Task: estimate the PBEsol result for YTiZr [P3m1, #156].
Answer: N(E) within ~0.2 eV of EF 1.643 states/eV per atom, mean Fermi velocity ⟨vF⟩ 2.488 10⁵ m/s, isotropic shear modulus μ (Hill approximation) 23.13 GPa, VRH-averaged elastic modulus E 62.56 GPa, elastic stiffness c11 108.8 GPa and elastic stiffness c12 65.08 GPa

Task: estimate the r2SCAN result for CaZrBi₂ [R3̄m, #166] (-1.2% uniaxial deformation along [11̄00]).
Answer: N(E) within ~0.2 eV of EF 0.222 states/eV per atom, mean Fermi velocity ⟨vF⟩ 5.612 10⁵ m/s, E_strain 0.814 meV atom⁻¹ and stress along the uniaxial loading direction (positive for tension) -0.729 GPa

Task: estimate the r2SCAN result for rammelsbergite (NiAs₂).
Answer: N(E) within ~0.2 eV of EF 0.377 states/eV per atom, isotropic shear modulus μ (Hill approximation) 65.59 GPa, VRH-averaged elastic modulus E 167.4 GPa, ν_VRH 0.276, polycrystalline longitudinal sound velocity 5.460 km/s and isotropic aggregate VS 3.038 km/s

Task: estimate the PBEsol result for ZrAuAl [P6̄m2, #187].
Answer: N(E) within ~0.2 eV of EF 0.632 states/eV per atom, mean Fermi velocity ⟨vF⟩ 3.982 10⁵ m/s, isotropic shear modulus μ (Hill approximation) 69.39 GPa, VRH-averaged elastic modulus E 178.2 GPa, elastic stiffness c11 261.3 GPa and elastic stiffness c12 104.7 GPa

Task: estimate the optPBE-vdW result for Hf₃Te₂ [I4/mmm, #139].
Answer: N(E) within ~0.2 eV of EF 0.558 states/eV per atom

Task: estimate the MS2 result for SrPdP [I4₁md, #109] (-1% uniaxial deformation along [100]).
Answer: N(E) within ~0.2 eV of EF 0.416 states/eV per atom, E_strain 0.699 meV atom⁻¹ and stress along the uniaxial loading direction (positive for tension) -0.878 GPa

Q: What does r2SCAN give for BaCa₂Mg [P4/mmm, #123]?
A: The N(E) within ~0.2 eV of EF is 1.248 states/eV per atom, the mean Fermi velocity ⟨vF⟩ is 2.888 10⁵ m/s, the Drude plasma energy ħω_p averaged over directions is 3.442 eV, the Drude plasma frequency for light polarized in the basal plane is 3.462 eV, the ħω_p,c is 3.404 eV and the ρ0λ averaged over transport directions is 17.69 10⁻¹⁶ Ω m².

Task: estimate the PBEsol result for Ti₂WNi [Fm3̄m, #225] (+1% uniaxial deformation along [001]).
Answer: N(E) within ~0.2 eV of EF 0.493 states/eV per atom, mean Fermi velocity ⟨vF⟩ 3.083 10⁵ m/s, E_strain 0.977 meV atom⁻¹ and stress along the uniaxial loading direction (positive for tension) 2.157 GPa

Task: estimate the HSE06 result for SrSn₄ [I4/mmm, #139].
Answer: N(E) within ~0.2 eV of EF 0.359 states/eV per atom

Q: What does rVV10 give for ScAuTe₃ [Cmc2₁, #36]?
A: The N(E) within ~0.2 eV of EF is 0.532 states/eV per atom.

Q: What does r2SCAN give for V₅Ir [Cmmm, #65]?
A: The N(E) within ~0.2 eV of EF is 0.727 states/eV per atom, the Drude plasma energy ħω_p averaged over directions is 5.204 eV and the ρ0λ averaged over transport directions is 8.887 10⁻¹⁶ Ω m².

Task: estimate the sX-LDA result for AuIn [Pm3̄m, #221].
Answer: N(E) within ~0.2 eV of EF 0.377 states/eV per atom and mean Fermi velocity ⟨vF⟩ 13.82 10⁵ m/s